Calculated properties

crystal & functional & remark & ΔE_diss(0 K) [eV] \\
\hline
loss of a neutral Y atom from gaseous YO⁺ to give O⁺ & ωB97M-V//ωB97X-D3(BJ) & not checked against measurements; an atom's spin-orbit lowering may be too small & 14.71 \\